At the r2SCAN+rVV10 level, FeAgCl5 (P-1, #2) (element: Fe) shows a site-to-site spread in ⁵⁷Fe isomer shift (δ_max − δ_min) of 0.00 mm/s and a ⁵⁷Fe Mössbauer quadrupole splitting ΔE_Q of 0.59 mm/s.